Simulation summary

* monoclinic Ga4As2NSb (Pm, monoclinic): PET-OMat-S (machine-learned potential) minimum optical phonon frequency ω_min at the Γ point (imaginary modes negative) 56.09 1/cm